First-principles data

DFT-r2SCAN predicts that ZrVC2 [#123] has a density of states within about 0.2 eV of the Fermi level of 0.457 states/eV per atom and a mean Fermi velocity of 4.255 10⁵ m/s.
MS2 gives Ti2PBr [#187] (+2% biaxial strain in the (0001) plane, other dimensions held) a density of states within about 0.2 eV of the Fermi level of 0.727 states/eV per atom and a mean Fermi velocity of 2.084 10⁵ m/s.
DFT-PBE gives Mg3AsBi [#67] a density of states within about 0.2 eV of the Fermi level of 0.268 states/eV per atom.
DFT-PBEsol gives Sr2RuNbO6 [#87] (-1.6% biaxial strain in the (001) plane) a density of states within about 0.2 eV of the Fermi level of 0.327 states/eV per atom, a spin polarisation near the Fermi level of -74.47 %, a largest spin moment on one atom of 0.748 μB, an energy relative to the unstrained cell of 6.909 meV/atom and a mean in-plane stress, positive in tension of -5.593 GPa.
DFT-r2SCAN gives ScNbSe4 [#187] a density of states within about 0.2 eV of the Fermi level of 1.004 states/eV per atom.
DFT-PBE predicts that AgIn [#187] has a density of states within about 0.2 eV of the Fermi level of 0.283 states/eV per atom and a mean Fermi velocity of 11.37 10⁵ m/s.
DFT-PBEsol predicts that TiTaCo3Al3 [#25] (at 3 GPa) has a density of states within about 0.2 eV of the Fermi level of 0.909 states/eV per atom.
DFT-PBE gives RuNi2Si6 [P-3m1] (+4.5% shear strain between [11-20] and [1-100]) a density of states within about 0.2 eV of the Fermi level of 0.273 states/eV per atom, an energy relative to the unstrained cell of 4.106 meV/atom and a shear stress of 2.108 GPa.
DFT-PBEsol gives NaLiV2Se4 [#10] a density of states within about 0.2 eV of the Fermi level of 0.989 states/eV per atom, a spin polarisation near the Fermi level of 99.56 % and a largest spin moment on one atom of 1.857 μB.
SCAN gives WReSe2Te2 [#156] a density of states within about 0.2 eV of the Fermi level of 0.536 states/eV per atom.
DFT-PBE gives Hf2Zr2NbN5 [#139] a density of states within about 0.2 eV of the Fermi level of 0.312 states/eV per atom.
DFT (LDA) predicts that Ti2Ta2Al5Ni [P4mm] has a density of states within about 0.2 eV of the Fermi level of 0.595 states/eV per atom.
DFT-PBE gives BiInO2Te [#107] a density of states within about 0.2 eV of the Fermi level of 0.180 states/eV per atom.
optB88-vdW predicts that FeCoPt2 [#123] has a density of states within about 0.2 eV of the Fermi level of 0.964 states/eV per atom, a mean Fermi velocity of 3.509 10⁵ m/s, a spin polarisation near the Fermi level of -59.00 % and a largest spin moment on one atom of 2.884 μB.
DFT-PBE predicts that TiVO4 [I-4m2] has a density of states within about 0.2 eV of the Fermi level of 0.550 states/eV per atom, a spin polarisation near the Fermi level of 95.38 % and a largest spin moment on one atom of 0.976 μB.
DFT-PBEsol gives HfTaC2 [#166] a density of states within about 0.2 eV of the Fermi level of 0.278 states/eV per atom, a mean Fermi velocity of 7.466 10⁵ m/s, a Drude plasma energy (mean over directions) of 6.284 eV, a Drude plasma energy (in the basal plane) of 6.178 eV, a Drude plasma energy (along c) of 6.489 eV and a resistivity times mean free path, ρλ (mean over directions) of 10.07 10⁻¹⁶ Ω m².